First-principles data

r2SCAN+U+rVV10 run on FeCaO2 (P-421m, No. 113) finished: ρ_calc = 4.21 g/cm^3, E_compound − E_competing phases = 31 meV per atom
DFT (r2SCAN) run on Ni2MoP3 (P-6m2, No. 187) finished: ρ_calc = 6.50 g/cm^3, E_compound − E_competing phases = 34 meV per atom, cohesive energy = 4.73 eV per atom, density of states at the Fermi level = 0.35 per eV per atom
DFT-PBEsol run on HgTl2O2 (P-3m1, No. 164) finished: ρ_calc = 9.49 g/cm^3
DFT (r2SCAN) run on AlBe4LiN4 (P2/c, No. 13) finished: ρ_calc = 3.02 g/cm^3, E_compound − E_competing phases = 41 meV per atom, cohesive energy = 5.15 eV per atom
DFT (r2SCAN) run on kesterite CdCu2GeS4 finished: ρ_calc = 4.61 g/cm^3, E_compound − E_competing phases = 14 meV per atom, cohesive energy = 3.58 eV per atom; vs experimental value: CdCu2GeS4 (orthorhombic, Pmn21): density = 4.6 g/cm³ (calculated from X-ray cell)
DFT (r2SCAN) run on CrB-type ScSi finished: ρ_calc = 3.35 g/cm^3, cohesive energy = 5.22 eV per atom, density of states at the Fermi level = 0.486 per eV per atom; vs experimental value: density = 3.36 g/cm³ (CrB type)
DFT (r2SCAN) run on Tl2IrGd2 (Pn-3m, No. 224) finished: ρ_calc = 10.76 g/cm^3, E_compound − E_competing phases = 309 meV per atom, cohesive energy = 4.11 eV per atom, density of states at the Fermi level = 0.92 per eV per atom
DFT (r2SCAN) run on FeYSi (P4/nmm, No. 129) finished: ρ_calc = 5.23 g/cm^3, E_compound − E_competing phases = 55 meV per atom, density of states at the Fermi level = 0.69 per eV per atom
r2SCAN+D4 run on CuBr (Pm-3m, No. 221) finished: ρ_calc = 6.34 g/cm^3, E_compound − E_competing phases = 543 meV per atom; vs experimental value: CuBr (F-43m): density = 5.05 g/cm³
r2SCAN+rVV10 run on MoTcO4Cl2 (P21/m) finished: ρ_calc = 3.26 g/cm^3, E_compound − E_competing phases = 34 meV per atom, cohesive energy = 4.99 eV per atom
DFT (r2SCAN) run on Al3FeMn4 (I4/mmm, No. 139) finished: ρ_calc = 5.63 g/cm^3, E_compound − E_competing phases = 34 meV per atom, cohesive energy = 3.76 eV per atom, density of states at the Fermi level = 0.59 per eV per atom
DFT-PBE run on NiMg3YSi2 (P4/nmm, No. 129) finished: ρ_calc = 3.50 g/cm^3, cohesive energy = 3.64 eV per atom, density of states at the Fermi level = 0.38 per eV per atom